{"compound": "GaAlPSb", "space_group": "P2/m", "method": "OFR2", "calculated E_gap (HOMO-LUMO) [eV]": 0.000}
{"compound": "Rb2AgCl7", "space_group": "C2/m", "system": "(100) surface, 10.0 Å film", "method": "HSE06 hybrid DFT", "specific surface energy [J m-2]": 0.13}